Calculated properties

When Cs2LiInF6 (space group #164) (+1.5% shear strain between [11-20] and [0001]) is calculated with DFT-HSE06, the calculated smallest direct gap is 7.722 eV, the energy relative to the unstrained cell is 0.042 meV/atom and the shear stress is 0.048 GPa. When MgY2GeO6 (space group R-3) is calculated with evGW@r2SCAN, the calculated smallest direct gap is 7.856 eV.